Calculated properties

crystal, symmetry, method, remark, ΔE_mix vs. I4/mmm HfTiGe and I4/mmm ZrTiGe [meV atom⁻¹]
orthorhombic HfZr3Ti4Ge4, Amm2, SG4, doubtful: it includes the strain energy of another functional's geometry, 0.466
Hf3ZrTi4Ge4, Amm2, SG4, doubtful: it includes the strain energy of another functional's geometry, 0.465